Calculations on F₆RbSb (Fm3̄m) with DFT (PBE) yield a magnetization M of 0.0 Bohr magnetons per atom.

With r2SCAN meta-GGA, we obtain for Ge (P3m1) a density of 5.28 g cm⁻³, an E_compound − E_competing phases of 87 meV/atom, a cohesive energy of 3.79 eV atom⁻¹ and a density of states at the Fermi level of 0.21 per eV per atom. As measured, Ge (Fd-3m) has a density of 5.33 g/cm³ (300 K). As measured, Ge (diamond structure, Fd-3m) has a cohesive energy of 372 kJ/mol.

Calculations on Cs₂O₃Th (Immm) with r2SCAN+rVV10 yield a volume per atom of 22 Å^3/atom.

Calculations on Mo₂Ni₉O₁₆ (C2/m) with r2SCAN+U yield an E_f of -1.3 eV atom⁻¹.

Calculations on FeNaO₅W (P2₁2₁2₁) with r2SCAN+rVV10 yield a volume per atom of 13 Å^3/atom.

Calculations on matlockite-type BrFPb with r2SCAN meta-GGA yield an electronic contribution to the dielectric constant from r2SCAN of 4.95.

Calculations on LaLiP₂Sn (R3m) with r2SCAN meta-GGA yield a volume per atom of 26 Å^3/atom.

With G0W0 from r2SCAN (with r2SCAN's spin-orbit coupling added), we obtain for CsF₂Rb (P4/mmm) a calculated lowest direct G₀W₀ quasiparticle gap including SOC of 10.28 eV and a calculated Eg,dir − Eg (G0W0+SOC) of 0.00 eV.

Calculations on NbO₈V₃ (Cm) with r2SCAN+U yield a magnetization M of 0.3 Bohr magnetons per atom.

With r2SCAN meta-GGA, we obtain for Cs3LiSi5 (P4mm) a magnetization M of 0.0 Bohr magnetons per atom.

With r2SCAN meta-GGA, we obtain for Be₉Hf₂Ni₈ (R3̄m) a magnetization M of 0.0 Bohr magnetons per atom.

Calculations on TlIO3 (R3m) with r2SCAN meta-GGA yield a magnetization M of 0.0 Bohr magnetons per atom.

Calculations on CoO₅Te₂ (P4̄2₁m) with r2SCAN+U yield a magnetization M of 0.0 Bohr magnetons per atom.

With HSE06 hybrid DFT, we obtain for Cs₃P₁₁ (Pbcn) an E_f of -0.4 eV atom⁻¹.

Calculations on Lu₃NiOs₅ (R3̄m) with DFT (PBE) yield a volume per atom of 17 Å^3/atom.

Calculations on FeMoP₂ (P6₃/mmc) with r2SCAN meta-GGA yield a density of 6.62 g cm⁻³, an E_compound − E_competing phases of 43 meV/atom, a cohesive energy of 4.80 eV atom⁻¹ and a density of states at the Fermi level of 0.32 per eV per atom.